{"formula": "breakup of a free B(CF3) molecule into atomic boron and CF3⁻ on electron capture", "xc": "r²SCAN-D4//ωB97X-D3(BJ)", "remark": "not checked against measurements", "reaction threshold energy from thermochemistry at 0 K [eV]": 1.54}
{"formula": "gas-phase negative ion formation via e⁻ + SiF(NCO) → Si(NCO)⁻ + F", "xc": "r²SCAN-D4//ωB97X-D3(BJ)", "remark": "not checked against measurements", "reaction threshold energy from thermochemistry at 0 K [eV]": 4.83}
{"formula": "gas-phase dissociative ionization e⁻ + Hf(NH2)2(NMe2)2 → Hf(NH2)2(NMe2) + NMe2⁺ + 2 e⁻", "xc": "r²SCAN-D4//ωB97X-D3(BJ)", "remark": "not checked against measurements; a ground state's spin is unsure; the ion is taken intact, though it has a lower isomer", "reaction threshold energy from thermochemistry at 0 K [eV]": 12.40}
{"formula": "the gas-phase ion-pair formation e⁻ + SiMe2(tBu) → SiMe(tBu)⁺ + CH3⁻ + e⁻", "xc": "r²SCAN-D4//ωB97X-D3(BJ)", "remark": "not checked against measurements", "reaction threshold energy from thermochemistry at 0 K [eV]": 10.05}
{"formula": "the gas-phase dissociative electron attachment e⁻ + InI2 → InI⁻ + I", "xc": "B2GP-PLYP-D3(BJ)//ωB97X-D3(BJ)", "remark": "not checked against measurements", "reaction threshold energy from thermochemistry at 0 K [eV]": 0.37}
{"formula": "the gas-phase dissociative ionization e⁻ + RuCpMe → RuMe⁺ + Cp + 2 e⁻", "xc": "r²SCAN-D4//ωB97X-D3(BJ)", "remark": "not checked against measurements; a ground state's spin is unsure", "reaction threshold energy from thermochemistry at 0 K [eV]": 11.25}
{"formula": "gas-phase dissociative electron attachment e⁻ + ZnCl(OEt) → ZnCl + OEt⁻", "xc": "B2GP-PLYP-D3(BJ)//ωB97X-D3(BJ)", "remark": "not checked against measurements", "reaction threshold energy from thermochemistry at 0 K [eV]": 1.92}
{"formula": "gas-phase ion-pair formation e⁻ + SiMe2Cl2 → SiMeCl2⁺ + CH3⁻ + e⁻", "xc": "r²SCAN-D4//ωB97X-D3(BJ)", "remark": "not checked against measurements", "reaction threshold energy from thermochemistry at 0 K [eV]": 11.14}
{"formula": "gas-phase dissociative electron attachment e⁻ + SiMe2(tBu) → SiMe2⁻ + tBu", "xc": "r²SCAN-D4//ωB97X-D3(BJ)", "remark": "not checked against measurements", "reaction threshold energy from thermochemistry at 0 K [eV]": 1.64}
{"formula": "the gas-phase dissociative ionization e⁻ + FeBr2(CO)2 → FeBr2(CO) + CO⁺ + 2 e⁻", "xc": "B2GP-PLYP-D3(BJ)//ωB97X-D3(BJ)", "remark": "not checked against measurements", "reaction threshold energy from thermochemistry at 0 K [eV]": 14.59}
{"formula": "gas-phase dissociative ionization e⁻ + 1,3-C4F6 → CF2CFCFCF + F⁺ + 2 e⁻", "case": "parent molecule: hexafluoro-1,3-butadiene", "xc": "ωB97M-V//ωB97X-D3(BJ)", "reaction threshold energy from thermochemistry at 0 K [eV]": 22.99}
{"formula": "gas-phase dissociative ionization e⁻ + InH2(NMe2) → InH2⁺ + NMe2 + 2 e⁻", "xc": "B2GP-PLYP-D3(BJ)//ωB97X-D3(BJ)", "remark": "not checked against measurements", "reaction threshold energy from thermochemistry at 0 K [eV]": 9.43}
{"formula": "dissociative ionization of gaseous GeH2(NH3) into GeH(NH3) + H⁺ + 2 e⁻ by electron impact", "xc": "ωB97M-V//ωB97X-D3(BJ)", "remark": "not checked against measurements", "reaction threshold energy from thermochemistry at 0 K [eV]": 16.46}
{"formula": "gas-phase electron-impact dissociative ionization e + SiH3(OH) → SiH2(OH)⁺ + H + 2e", "xc": "PBE0-D3(BJ)//ωB97X-D3(BJ)", "remark": "not checked against measurements", "reaction threshold energy from thermochemistry at 0 K [eV]": 11.13}
{"formula": "gas-phase ion-pair formation e⁻ + Si(NMe2)(OEt) → Si(NMe2)⁺ + OEt⁻ + e⁻", "xc": "B2GP-PLYP-D3(BJ)//ωB97X-D3(BJ)", "remark": "not checked against measurements", "reaction threshold energy from thermochemistry at 0 K [eV]": 9.30}
{"formula": "reaction PtCl(CO)(g) + e⁻ → PtCl⁺(g) + CO(g) + 2e⁻", "xc": "r²SCAN-D4//ωB97X-D3(BJ)", "remark": "not checked against measurements", "reaction threshold energy from thermochemistry at 0 K [eV]": 12.46}
{"formula": "gas-phase dissociative ionization e⁻ + nPr → C2H5 + CH2⁺ + 2 e⁻", "case": "parent molecule: propyl radical", "xc": "CCSD(T)//ωB97X-D3(BJ)", "remark": "not checked against measurements", "reaction threshold energy from thermochemistry at 0 K [eV]": 14.49}
{"formula": "gas-phase dissociative electron attachment e⁻ + InMe3(NH3) → InMe3⁻ + NH3", "xc": "B2GP-PLYP-D3(BJ)//ωB97X-D3(BJ)", "remark": "not checked against measurements", "reaction threshold energy from thermochemistry at 0 K [eV]": 0.43}
{"formula": "O⁻ formation from gaseous ClO2F by electron-induced ion-pair dissociation, leaving ClOF⁺", "xc": "r²SCAN-D4//ωB97X-D3(BJ)", "remark": "not checked against measurements", "reaction threshold energy from thermochemistry at 0 K [eV]": 12.37}
{"formula": "the gas-phase dissociative ionization e⁻ + SiMe3(OEt) → SiMe3 + OEt⁺ (rearranged) + 2 e⁻", "xc": "CCSD(T)//ωB97X-D3(BJ)", "remark": "not checked against measurements", "reaction threshold energy from thermochemistry at 0 K [eV]": 11.43}
{"formula": "gas-phase ion-pair formation e⁻ + SnCl2(NHMe2) → SnCl(NHMe2)⁺ + Cl⁻ + e⁻", "xc": "B2GP-PLYP-D3(BJ)//ωB97X-D3(BJ)", "remark": "not checked against measurements", "reaction threshold energy from thermochemistry at 0 K [eV]": 6.57}
{"formula": "gas-phase dissociative electron attachment e⁻ + Ta(NtBu)F3 → TaF3⁻ + NtBu", "xc": "r²SCAN-D4//ωB97X-D3(BJ)", "remark": "not checked against measurements", "reaction threshold energy from thermochemistry at 0 K [eV]": 5.16}
{"formula": "gas-phase negative ion formation via e⁻ + RuFCl → RuF⁻ + Cl", "xc": "ωB97M-V//ωB97X-D3(BJ)", "remark": "not checked against measurements", "reaction threshold energy from thermochemistry at 0 K [eV]": 2.98}
{"formula": "gas-phase dissociative ionization e⁻ + SiH2(OtBu) → SiH2 + OtBu⁺ (rearranged) + 2 e⁻", "xc": "CCSD(T)//ωB97X-D3(BJ)", "remark": "not checked against measurements", "reaction threshold energy from thermochemistry at 0 K [eV]": 9.72}